{"formula": "wurtzite GaN with Sr on 25% of the cation sites and Ti on 25% of the cation sites", "case": "stress-free, one quasi-random Ga24Sr12Ti12N48 cell", "xc": "PBEsol", "remark": "not checked against measurements", "electromechanical coupling factor kt² [%]": 5.2}
{"formula": "wurtzite AlN with Fe on 8.33% of the cation sites", "case": "stress-free, one quasi-random Al44Fe4N48 cell", "xc": "LDA", "remark": "the same calculation in r2SCAN+rVV10 missed its lab check; the gap is narrow, which makes responses unsure", "electromechanical coupling factor kt² [%]": 7.0}